Computed values

Within r2SCAN+rVV10, W3Te2S4 (space group P3m1) is found to have a crystallographic density D_x of 8.23 g/cc.
barium tungsten fluoride (Ba2WF8) (space group C2/m) was studied in r2SCAN+U, where its crystallographic density D_x equals 5.02 g/cc.
Within r2SCAN, lanthanum nickel palladium arsenide (La2NiPd4As3) (space group P-4m2) is found to have a crystallographic density D_x of 8.60 g/cc.
Within r2SCAN, beta-PaH3 is found to have a crystallographic density D_x of 10.3 g/cc. Experimentally, PaH3 (α, Pm-3n) has a density of 10.87 g/cm³.
Within r2SCAN, Ag2Au3Zn2 intermetallic (space group Immm) is found to have a crystallographic density D_x of 13.3 g/cc.
SnSb2Te4 (space group Cmcm) was studied in r2SCAN+rVV10, where its crystallographic density D_x equals 6.29 g/cc. Experiment gives SnSb2Te4 (trigonal, R-3m) a density of 6.493 g/cm³ (calculated from lattice parameters).
magnesium titanium molybdenum oxide (MgTiMoO6) (space group P4_2nm) was studied in r2SCAN, where its crystallographic density D_x equals 4.55 g/cc.
scandium gold silicide (Sc5Au2Si2) (space group Cmce) was studied in r2SCAN, where its crystallographic density D_x equals 6.28 g/cc.
Within r2SCAN, Au3InSb (space group Cmcm) is found to have a crystallographic density D_x of 11.6 g/cc.
Within r2SCAN+U, iron chromium fluoride (FeCrF5) (space group P-1) is found to have a crystallographic density D_x of 3.79 g/cc.
Within r2SCAN, Sr2RhAu3Sn4 intermetallic (space group P-4m2) is found to have a crystallographic density D_x of 9.13 g/cc.
Within r2SCAN, La2Ni3SnGe4 (space group P-4m2) is found to have a crystallographic density D_x of 7.74 g/cc.
Within r2SCAN+rVV10, Sr2MgAg3Bi4 intermetallic (space group P-4m2) is found to have a crystallographic density D_x of 7.94 g/cc.
Sr2CoWO6 (space group C2/m) was studied in r2SCAN+U, where its crystallographic density D_x equals 6.83 g/cc.
Within r2SCAN, Pd4In intermetallic (space group C2/m) (remark: elastically unstable) is found to have a crystallographic density D_x of 11.3 g/cc.
Within r2SCAN, Ga6AlSn intermetallic (space group P4/mmm) is found to have a crystallographic density D_x of 6.17 g/cc.
sodium palladium zirconium fluoride (NaPdZr2F11) (space group C2/m) was studied in r2SCAN, where its crystallographic density D_x equals 3.85 g/cc.
manganese indium antimonide (Mn3InSb5) (space group P6/mmm) was studied in r2SCAN (remark: elastically unstable), where its crystallographic density D_x equals 6.70 g/cc.
SrIrPdGaSn (space group P4/nmm) was studied in r2SCAN, where its crystallographic density D_x equals 8.99 g/cc.
Within r2SCAN+U, tavorite-type Fe(SO4)(OH) is found to have a crystallographic density D_x of 3.29 g/cc.
Ag3SbF8 (space group C222) was studied in r2SCAN+rVV10, where its crystallographic density D_x equals 5.00 g/cc.
Within r2SCAN, BaMnS3 (space group C2/c) is found to have a crystallographic density D_x of 4.27 g/cc.
Within r2SCAN, vanadium chromium carbide (VCr2C2) (space group Cmcm) is found to have a crystallographic density D_x of 6.18 g/cc.
Ti5WRh4 intermetallic (space group P4/mmm) was studied in r2SCAN, where its crystallographic density D_x equals 9.27 g/cc.
GeS (space group Cmcm) was studied in r2SCAN+rVV10, where its crystallographic density D_x equals 4.33 g/cc. In the lab, GeS (amorphous) shows a density of 3.31 g/cm³.
Within r2SCAN+U, SrMoF6 (space group R-3) is found to have a crystallographic density D_x of 3.57 g/cc.
barium aluminum oxide (BaAl2O4) (space group Ama2) was studied in r2SCAN, where its crystallographic density D_x equals 4.08 g/cc. Experimentally, BaAl2O4 (P63) has a density of 3.99 g/cm³.
magnesium tungsten oxide (MgWO4) (space group C2/c) was studied in r2SCAN (remark: elastically unstable), where its crystallographic density D_x equals 6.62 g/cc. Measurements on MgWO4 (monoclinic, P2/c) find a density of 6.8 g/cm³.
Within r2SCAN+rVV10, GeSb3Te6 (space group P2_1/m) (remark: elastically unstable) is found to have a crystallographic density D_x of 6.10 g/cc.
calcium yttrium iridium oxide (Ca2YIrO6) (space group P2_1/c) was studied in r2SCAN, where its crystallographic density D_x equals 5.94 g/cc.
GdNi2Sn2 intermetallic (space group P4/nmm) was studied in r2SCAN, where its crystallographic density D_x equals 8.83 g/cc.
cobalt manganese oxide (CoMn2O6) (space group Cmce) was studied in r2SCAN+U+rVV10 (remark: elastically unstable), where its crystallographic density D_x equals 4.68 g/cc.